When the initial uptake of bis(ethylcyclopentadienyl)ruthenium after the inhibitor 3-hexyne (100 Pa; a full layer wherever it stays) on clean Ru(0001) vs. AlN(0001) with 75% of the surface Al atoms terminated by NH$_2$ and 25% by NH$_3$ (precursor gas at 10 Pa) is calculated with transition-state theory on r2SCAN+rVV10 (no better than guessing on published processes) (remark: this method missed its lab check on sticking probabilities; first steps on ideal surfaces, not a film's selectivity; this approach missed its lab check on selectivity; uptake on AlN may be too low; uptake on Ru(0001) is rough), the log10 of the ratio of the uptake rate on Ru(0001) to that on AlN at 150 °C is 19.9, the log10 of the ratio of the uptake rate on Ru(0001) to that on AlN at 250 °C is 15.9 and the log10 of the ratio of the uptake rate on Ru(0001) to that on AlN at 350 °C is 13.2.